Calculated properties

## an adlayer of AlCl on Al/Sc-terminated Al3Sc(111), 1.16 nm² cell
optB88-vdW//rev-vdW-DF2 results
remark: not checked against measurements; lies above a mixture of thinner and denser layers in rev-vdW-DF2
adsorption energy per adsorbate averaged over the adlayer, 8.6 per square nanometre, negative if bound: -1.91 eV

## an adlayer of NO on Ni/Si-terminated NiSi(111), 1.16 nm² cell
optB88-vdW//rev-vdW-DF2 results
remark: not checked against measurements; the surface itself rearranges; at best metastable in rev-vdW-DF2; the program warned about an electronic state
adsorption energy per adsorbate averaged over the adlayer, 13.0 per square nanometre, negative if bound: -1.45 eV

## an adlayer of C6H6 on Ru(10-15), 1.69 nm² cell
rev-vdW-DF2 results
remark: not checked against measurements
adsorption energy per adsorbate averaged over the adlayer, 0.6 per square nanometre, negative if bound: -2.53 eV
adsorption energy per adsorbate averaged over the adlayer, 1.2 per square nanometre, negative if bound: -2.51 eV
adsorption energy per adsorbate averaged over the adlayer, 1.8 per square nanometre, negative if bound: -2.42 eV
adsorption energy per adsorbate averaged over the adlayer, 2.4 per square nanometre, negative if bound: -2.38 eV

## an adlayer of NO on Si-terminated PtSi(011) (axes b < a < c), 1.58 nm² cell
optB88-vdW//rev-vdW-DF2 results
remark: not checked against measurements; the surface itself rearranges
adsorption energy per adsorbate averaged over the adlayer, 5.7 per square nanometre, negative if bound: -1.47 eV
adsorption energy per adsorbate averaged over the adlayer, 6.3 per square nanometre, negative if bound: -1.42 eV

## an adlayer of CH3 on Ru/Si-terminated CsCl-type RuSi(110), 0.97 nm² cell
r2SCAN+rVV10//rev-vdW-DF2 results
remark: not checked against measurements
adsorption energy per adsorbate averaged over the adlayer, 1.0 per square nanometre, negative if bound: -1.68 eV
adsorption energy per adsorbate averaged over the adlayer, 4.1 per square nanometre, negative if bound: -1.73 eV
adsorption energy per adsorbate averaged over the adlayer, 6.2 per square nanometre, negative if bound: -1.66 eV
adsorption energy per adsorbate averaged over the adlayer, 7.2 per square nanometre, negative if bound: -1.65 eV
adsorption energy per adsorbate averaged over the adlayer, 8.2 per square nanometre, negative if bound: -1.66 eV
adsorption energy per adsorbate averaged over the adlayer, 9.3 per square nanometre, negative if bound: -1.58 eV

## an adlayer of CH2CHCHCH2 on Ir(111), 1.03 nm² cell
RPBE//rev-vdW-DF2 results
adsorption energy per adsorbate averaged over the adlayer, 1.0 per square nanometre, negative if bound: -1.03 eV
adsorption energy per adsorbate averaged over the adlayer, 1.9 per square nanometre, negative if bound: -0.88 eV
adsorption energy per adsorbate averaged over the adlayer, 2.9 per square nanometre, negative if bound: -0.69 eV
adsorption energy per adsorbate averaged over the adlayer, 3.9 per square nanometre, negative if bound: -0.21 eV

## NH3 adlayer on Si-terminated C54-TiSi2(111), slab area 1.36 × 10⁻¹⁴ cm² per cell
r2SCAN+rVV10//rev-vdW-DF2 results
remark: not checked against measurements; the surface itself rearranges; at best metastable in rev-vdW-DF2; a forced packing, past saturation
adsorption energy per adsorbate averaged over the adlayer, 5.1 per square nanometre, negative if bound: -0.28 eV

## an adlayer of CO on Si-terminated tetragonal MoSi2(112), 1.24 nm² cell
r2SCAN+rVV10//rev-vdW-DF2 results
remark: not checked against measurements; the surface itself rearranges; lies above a mixture of thinner and denser layers in rev-vdW-DF2
adsorption energy per adsorbate averaged over the adlayer, 3.2 per square nanometre, negative if bound: -0.67 eV
adsorption energy per adsorbate averaged over the adlayer, 4.8 per square nanometre, negative if bound: -0.67 eV

## CO-covered Al-terminated Al3Ti(110), slab area 1.4 × 10⁻¹⁴ cm² per cell
rev-vdW-DF2 results
remark: not checked against measurements; the surface itself rearranges; at best metastable in rev-vdW-DF2; a forced packing, past saturation
adsorption energy per adsorbate averaged over the adlayer, 15.0 per square nanometre, negative if bound: -0.64 eV

## Mo(321) slab with a NO adsorbate layer, slab area 1.11 × 10⁻¹⁴ cm² per cell
RPBE//rev-vdW-DF2 results
remark: the surface itself rearranges; lies above a mixture of thinner and denser layers in rev-vdW-DF2
adsorption energy per adsorbate averaged over the adlayer, 14.4 per square nanometre, negative if bound: -2.00 eV

## NO-covered Si-terminated CoSi2(111), slab area 1.12 × 10⁻¹⁴ cm² per cell
rev-vdW-DF2 results
remark: not checked against measurements; the surface itself rearranges; lies above a mixture of thinner and denser layers in rev-vdW-DF2
adsorption energy per adsorbate averaged over the adlayer, 3.6 per square nanometre, negative if bound: -1.92 eV
adsorption energy per adsorbate averaged over the adlayer, 5.4 per square nanometre, negative if bound: -1.91 eV

## C2H4-covered Si-terminated MnP-type RhSi(011) (cell setting b < a < c), slab area 1.58 × 10⁻¹⁴ cm² per cell
rev-vdW-DF2 results
remark: not checked against measurements
adsorption energy per adsorbate averaged over the adlayer, 0.6 per square nanometre, negative if bound: -1.03 eV
adsorption energy per adsorbate averaged over the adlayer, 4.4 per square nanometre, negative if bound: -1.04 eV
adsorption energy per adsorbate averaged over the adlayer, 5.1 per square nanometre, negative if bound: -1.06 eV

## adsorbed CO on the Al-terminated (001) surface of θ-CuAl2, slab area 1.46 × 10⁻¹⁴ cm² per cell
r2SCAN+rVV10//rev-vdW-DF2 results
remark: not checked against measurements; the surface itself rearranges; lies above a mixture of thinner and denser layers in rev-vdW-DF2; may be too high, as it was run without spin
adsorption energy per adsorbate averaged over the adlayer, 2.7 per square nanometre, negative if bound: -0.99 eV
adsorption energy per adsorbate averaged over the adlayer, 9.6 per square nanometre, negative if bound: -0.89 eV
adsorption energy per adsorbate averaged over the adlayer, 16.4 per square nanometre, negative if bound: -0.54 eV

## atomic zinc overlayer on the copper (111) surface, slab area 0.9 × 10⁻¹⁴ cm² per cell
r2SCAN+rVV10//rev-vdW-DF2 results
remark: not checked against measurements
adsorption energy per adsorbate averaged over the adlayer, 1.1 per square nanometre, negative if bound: -1.52 eV
adsorption energy per adsorbate averaged over the adlayer, 17.7 per square nanometre, negative if bound: -2.09 eV

## Ni(111) slab with an AlCl adsorbate layer, slab area 0.85 × 10⁻¹⁴ cm² per cell
rev-vdW-DF2 results
remark: not checked against measurements; a forced packing, past saturation
adsorption energy per adsorbate averaged over the adlayer, 11.8 per square nanometre, negative if bound: -2.32 eV

## W(110) slab with a CH3 adsorbate layer, slab area 1.14 × 10⁻¹⁴ cm² per cell
optB88-vdW//rev-vdW-DF2 results
adsorption energy per adsorbate averaged over the adlayer, 0.9 per square nanometre, negative if bound: -2.58 eV
adsorption energy per adsorbate averaged over the adlayer, 3.5 per square nanometre, negative if bound: -2.60 eV
adsorption energy per adsorbate averaged over the adlayer, 5.3 per square nanometre, negative if bound: -2.50 eV
adsorption energy per adsorbate averaged over the adlayer, 7.0 per square nanometre, negative if bound: -2.35 eV
adsorption energy per adsorbate averaged over the adlayer, 8.8 per square nanometre, negative if bound: -2.20 eV
adsorption energy per adsorbate averaged over the adlayer, 10.5 per square nanometre, negative if bound: -1.97 eV

## an adlayer of AlF on Rh(211), 1.07 nm² cell
RPBE//rev-vdW-DF2 results
remark: not checked against measurements
adsorption energy per adsorbate averaged over the adlayer, 0.9 per square nanometre, negative if bound: -3.40 eV
adsorption energy per adsorbate averaged over the adlayer, 5.6 per square nanometre, negative if bound: -3.46 eV
adsorption energy per adsorbate averaged over the adlayer, 11.2 per square nanometre, negative if bound: -3.25 eV

## layer of CO adsorbates on the mixed Sc–Si termination of ScSi(010) (axis convention c < a < b), slab area 1.16 × 10⁻¹⁴ cm² per cell
r2SCAN+rVV10//rev-vdW-DF2 results
remark: not checked against measurements; the surface itself rearranges
adsorption energy per adsorbate averaged over the adlayer, 10.3 per square nanometre, negative if bound: -1.14 eV

## NO-covered Al-terminated RuAl(100), slab area 1.07 × 10⁻¹⁴ cm² per cell
r2SCAN+rVV10//rev-vdW-DF2 results
remark: not checked against measurements; the surface itself rearranges; at best metastable in rev-vdW-DF2; the program warned about an electronic state
adsorption energy per adsorbate averaged over the adlayer, 12.1 per square nanometre, negative if bound: -2.38 eV

## CoSi(100) slab with Co/Si termination and a CH3 adsorbate layer, slab area 1.17 × 10⁻¹⁴ cm² per cell
rev-vdW-DF2 results
remark: not checked against measurements
adsorption energy per adsorbate averaged over the adlayer, 0.9 per square nanometre, negative if bound: -2.30 eV
adsorption energy per adsorbate averaged over the adlayer, 3.4 per square nanometre, negative if bound: -2.27 eV
adsorption energy per adsorbate averaged over the adlayer, 5.1 per square nanometre, negative if bound: -2.25 eV
adsorption energy per adsorbate averaged over the adlayer, 6.8 per square nanometre, negative if bound: -2.13 eV
adsorption energy per adsorbate averaged over the adlayer, 8.5 per square nanometre, negative if bound: -2.00 eV
adsorption energy per adsorbate averaged over the adlayer, 10.2 per square nanometre, negative if bound: -1.78 eV

## an adlayer of NO on Al-terminated Al3Ta(110), 1.4 nm² cell
optB88-vdW//rev-vdW-DF2 results
remark: not checked against measurements; the surface itself rearranges; at best metastable in rev-vdW-DF2
adsorption energy per adsorbate averaged over the adlayer, 5.7 per square nanometre, negative if bound: -2.58 eV

## NO-covered Si-terminated NiSi2(111), slab area 1.15 × 10⁻¹⁴ cm² per cell
RPBE//rev-vdW-DF2 results
remark: not checked against measurements; the surface itself rearranges
adsorption energy per adsorbate averaged over the adlayer, 0.9 per square nanometre, negative if bound: -0.96 eV
adsorption energy per adsorbate averaged over the adlayer, 10.4 per square nanometre, negative if bound: -1.12 eV
adsorption energy per adsorbate averaged over the adlayer, 13.0 per square nanometre, negative if bound: -0.78 eV

## an adlayer of cod on Pt(111), 1.29 nm² cell, cod: 1,5-cyclooctadiene
optB88-vdW//rev-vdW-DF2 results
remark: not checked against measurements
adsorption energy per adsorbate averaged over the adlayer, 0.8 per square nanometre, negative if bound: -2.18 eV
adsorption energy per adsorbate averaged over the adlayer, 1.6 per square nanometre, negative if bound: -1.98 eV
adsorption energy per adsorbate averaged over the adlayer, 2.3 per square nanometre, negative if bound: -1.93 eV
adsorption energy per adsorbate averaged over the adlayer, 3.1 per square nanometre, negative if bound: -1.91 eV